DFT results

With optB88-vdW, we obtain for monoclinic Al2BIn3N6 (Cm, no. 8) a calculated energy band gap of 1.02 eV.